crystal & symmetry & case & method & remark & magnetization M [Bohr magnetons per atom] \\
\hline
Ca2CuFeO3Se & P4/nmm & (100) surface, 7.6 Å film & DFT (r2SCAN) & - & 0.6 \\
GdY$_{2}$Ag$_{3}$In$_{3}$ intermetallic & Amm2 & - & DFT-PBEsol & - & 0.8 \\
Mg$_{2}$MnCl$_{6}$ (magnesium manganese chloride) & C2/m & two-dimensional crystal, 2 layers & DFT (r2SCAN) & - & 0.6 \\
CrPd$_{3}$Au intermetallic & C2/c & (001) facet, 9.0 Å film & HSEsol & not the ground state & 0.8 \\
Sc$_{3}$CoIn$_{2}$ intermetallic & P4/mmm & - & r2SCAN+rVV10 & - & 0.1 \\
Mg2Sc2MnS6 & - & (110) film, about 10 Å thick (on the ordered crystal's own axes) & DFT (r2SCAN) & - & 0.5 \\
BaCo$_{2}$F$_{6}$ (barium cobalt fluoride) & P$\bar{3}$1m & (11$\bar{2}$0) facet, 10.6 Å film & DFT (r2SCAN) & - & 0.7 \\
Pt$_{4}$NiAg intermetallic & P4/mmm & (110) facet, 5.8 Å film & DFT (LDA) & - & 0.2 \\
TmPtP (thulium platinum phosphide) & P$\bar{6}$m2 & - & DFT (r2SCAN) & - & 0.5 \\
Rb$_{2}$LiCrI$_{6}$ (rubidium lithium chromium iodide) & P$\bar{3}$m1 & - & DFT (LDA) & - & 0.3 \\
TlMnCl$_{3}$ (thallium manganese chloride) & Pnma & (001) facet, 14.4 Å film & r2SCAN+rVV10 & - & 1.0 \\
HfCo2Ga5 & I4/mmm & (100) surface, 9.8 Å film & DFT-PBEsol & - & 0.0 \\
IrNi$_{5}$CuAu intermetallic & Immm & - & v2-sregTM & doubtful & 0.3 \\
NiAu intermetallic & - & (001)-oriented film, about 14 Å thick, with Cu for the outermost Au & DFT (r2SCAN) & - & 0.3 \\
K$_{2}$VBr$_{6}$ (potassium vanadium bromide) & Fm$\bar{3}$m & - & DFT (LDA) & - & 0.1 \\
Rb$_{2}$CoO$_{3}$ (rubidium cobalt oxide) & Cmce & - & DFT-PBEsol & not the ground state & 0.2 \\